heavily Tl-doped Si3Ge (P-4m2) with 6.25% substitution on the Ge sublattice (7.5×10²⁰ cm⁻³), ordered alloy, periodic array of neutral dopants, at the undoped r2SCAN lattice, site symmetry -42m
functional: DFT (r2SCAN)
remark: not checked against measurements
mean nearest-neighbor distance of Tl: 2.540 Å
displacement of Tl from the lattice site: 0.00 Å
mean nearest-neighbor distance of the replaced atom in the undoped host: 2.396 Å